First-principles data

Compound & Space group & System & Method & Remark & Ionization potential (IP) [eV] \\
\hline
(010)-oriented GeI$_3$Tl surface & Pnma, No. 62 & thickness t = 6.5 Å & sX-LDA & - & 6.4 \\
Hg3STe2 & I-4m2 & (100) surface, 6.7 Å film & TASK & - & 5.1 \\
(100)-oriented Ag$_2$CuInSe$_4$ surface & I$\bar{4}$2m, No. 121 & thickness t = 3.6 Å & r²SCAN+SOC & - & 6.0 \\
MgMoO$_6$Te & P2$_1$2$_1$2, No. 18 & 2D slab, 2-layer slab & r²SCAN+rVV10 & - & 8.2 \\
(11$\bar{2}$0)-oriented BaO$_6$PdSb surface & P312, No. 149 & thickness t = 10.5 Å & DFT-HSE06 & - & 7.4 \\
(11$\bar{2}$0)-oriented ordered Mg$_{0.25}$Cd$_{0.5}$Zn$_{0.25}$Se surface & P3m1, No. 156 & thickness t = 10.5 Å & r²SCAN+D3(BJ) & - & 6.1 \\
(010)-oriented AlGa$_2$Li$_3$O$_6$ surface & Cm, No. 8 & thickness t = 9.2 Å & DFT (LDA) & - & 6.3 \\
Nb2Te3 & P21/m & (010) surface, 3.6 Å film & HSE12s & doubtful: this k-mesh is coarse for a metal & 4.9 \\
K2AgNiBr6 & R-3 & (10-10) surface, 6.3 Å film & DFT-HSE06 & doubtful & 6.9 \\
C$_3$NH$_5$Br & - & $\mathrm{I_{Br}}$ in a sheet, x_I = 25% & PBEsol+D3 & doubtful & 6.6 \\
(101)-oriented Ca$_3$N$_6$W$_2$ surface & I4/mmm, No. 139 & thickness t = 11.4 Å & DFT-r2SCAN & - & 4.1 \\
Rb2NaP & P63/mmc & (10-10) surface, 13.7 Å film & DFT-r2SCAN & - & 2.2 \\